First-principles data

| compound | space group | functional | computed band gap E_g [eV] |
|---|---|---|---|
| SnPt3Te8 | C2/m | HSE06+D3(BJ) | 0.00 |